Simulation summary

formula & system & method & remark & ¹⁷O quadrupole coupling C_Q (eQV_zz/h) [MHz] \\
\hline
amorphous Ga2O3 & O atom (bonded to 3 Ga; 2.41 Å from the defect) at an O vacancy (charge 0; the missing O was bonded to 3 Ga; nearest metals Ga at 1.4 Å, Ga at 1.8 Å, Ga at 2.2 Å, Ga at 2.8 Å and Ga at 3.0 Å) & HSE06 on r²SCAN geometries & such values missed their lab check; a learned potential made the glass & 4.90 \\